{"formula": "AgCrTe₂ (silver chromium telluride)", "sg": "No. 166", "case": "(112̄0) facet, 3.9 Å film", "xc": "PBEsol+DMFT", "theoretical VBM–CBM gap [eV]": 0.0}
{"formula": "Ca2YCu2", "sg": "P4/mbm", "case": "Mn substituting for Cu, 1 in 12", "xc": "HSE06 hybrid DFT", "energy of substitution [eV]": 0.8}
{"formula": "MnAlGe", "sg": "I4mm", "xc": "DFT (PBEsol)", "bulk modulus B [GPa]": 165}
{"formula": "KBH₄ (potassium borohydride)", "sg": "No. 137", "xc": "HSE06 hybrid DFT", "formation energy per atom [eV atom⁻¹]": -0.4, "measured": "KBH4 (Fm-3m): formation enthalpy = -227.4 kJ/mol (298 K)"}
{"formula": "Ti₂Au₂C (titanium gold carbide)", "sg": "No. 166", "case": "(101̄1) facet, 10.5 Å film", "xc": "HISS", "work function [eV]": 3.8}
{"formula": "Mo2As3", "sg": "P21/m", "case": "(001) surface, 8.6 Å film", "xc": "HSE06 hybrid DFT", "remark": "doubtful: it includes the strain energy of another functional's geometry", "surface energy [J/m2]": 1.5}
{"formula": "AgCuNiSn intermetallic", "sg": "No. 40", "case": "(010) facet, 4.5 Å film", "xc": "HSE06 hybrid DFT", "work function [eV]": 4.5}
{"formula": "Pt₈Sn intermetallic", "sg": "No. 139", "case": "(001) facet, 7.9 Å film", "xc": "HSE12s", "work function [eV]": 5.4}
{"formula": "InGa6P4As3", "sg": "Cm", "case": "neutral P vacancy (site 2 of 4), 42-atom cell, from the pure elements", "xc": "N12", "remark": "doubtful: it includes the strain energy of another functional's geometry", "ΔEf [eV]": 3.6}
{"formula": "chalcopyrite magnesium germanium phosphide", "xc": "MN12-SX", "theoretical widest DOS gap near the Fermi level EF [eV]": 1.989, "theoretical occupied-unoccupied gap [eV]": 1.989, "measured": "MgGeP2 (sphalerite, F-43m): band gap = 2.0 eV"}
{"formula": "Pb₄ZnCdSn₂Te₈", "sg": "No. 139", "xc": "PET-OMat-S (machine-learned potential)", "bulk modulus B [GPa]": 32}
{"formula": "KH₂MnPO₅(100)", "sg": "No. 31", "case": "5.7 Å film", "xc": "LDA+U", "remark": "not the ground state", "IP [eV]": 5.2}